Computed values

gas-phase negative ion formation via e⁻ + InHFCl → InHCl + F⁻ by r²SCAN-D4//ωB97X-D3(BJ) (remark: not checked against measurements) => thermodynamic threshold (T = 0 K) 1.44 eV
gas-phase ion-pair formation e⁻ + Ta(NtBu)F2 → TaF2⁻ + NtBu⁺ (rearranged) + e⁻ by PBE0-D3(BJ)//ωB97X-D3(BJ) (remark: not checked against measurements; a ground state's spin is unsure) => thermodynamic threshold (T = 0 K) 10.53 eV
gas-phase EI fragmentation RuH2(CO)4 + e⁻ → [RuH(CO)4]⁺ + H + 2e⁻ by B2GP-PLYP-D3(BJ)//ωB97X-D3(BJ) (remark: not checked against measurements) => thermodynamic threshold (T = 0 K) 10.01 eV
gas-phase electron-impact dissociative ionization CuH + e⁻ → Cu⁺ + H + 2e⁻ by B2GP-PLYP-D3(BJ)//ωB97X-D3(BJ) (remark: not checked against measurements) => thermodynamic threshold (T = 0 K) 10.42 eV